Calculated properties

1. amorphous In-Ga-Zn oxide (In:Ga:Zn = 1:2:1), In atom (bonded to 4 O; to 5 O without the defect; 2.09 Å from the defect) at an O vacancy (charge +2; the missing O was bonded to 1 In, 1 Ga and 1 Zn; nearest metals In at 2.1 Å, Zn at 2.3 Å, Ga at 2.6 Å, Ga at 3.7 Å and Ga at 3.9 Å): DFT (r2SCAN) (remark: such values missed their lab check, which had only other elements; a learned potential made the glass; the sign means little, as η is near 1) ¹¹⁵In NQCC (C_Q) -337 MHz, electric-field-gradient (EFG) asymmetry η 0.94
2. gaseous InMe2(NH3), name: amminedimethylindium: G0W0@ωB97X-D3(BJ)//ωB97X-D3(BJ) (remark: not checked against measurements) binding energy of occupied level 13 counted down from the HOMO, degenerate levels counted once 29.0 eV